Computed values

P42/mnm MnO2(100) on I4/mmm SnF4(001); r²SCAN+rVV10 with HSE06 band edges; valence band discontinuity ΔEv (positive if higher in MnO2): 1.82 eV; conduction band discontinuity ΔEc (positive if higher in MnO2): -1.94 eV
Al(100)/ZrSiS(001); r²SCAN+rVV10; interface separation energy: 0.661 J/m²; minimum interfacial distance: 2.34 angstrom; contact potential difference V_CPD: -0.571 eV
RbH(100)/CdSnP2(110), coincidence cell 3; r²SCAN+rVV10; interface separation energy: 0.511 J/m²; minimum interfacial distance: 1.77 angstrom; interface dipole potential step ΔV: -1.86 eV
AgScO2(0001)/RuAs2(001), coincidence cell 2; r²SCAN+rVV10; interface separation energy: 1.90 J/m²; minimum interfacial distance: 2.48 angstrom; interface dipole potential step ΔV: -1.35 eV